First-principles data

## SrZn2Bi2 in Fmmm
r2SCAN+rVV10 results
wavelength (dip in reflectance): 660 nm
reflectance (dip in reflectance): 50 %

## PtGaGe in F-43m, No. 216
r²SCAN results
wavelength (dip in reflectance): 490 nm
reflectance (dip in reflectance): 49 %